DFT results

| Crystal | Space group | Functional | K_0 [GPa] |
|---|---|---|---|
| Zn3CaBa2O3S3 | #146 | GGA-PBEsol | 65 |
| FeBa2O2F2 | #139 | HSE06 | 85 |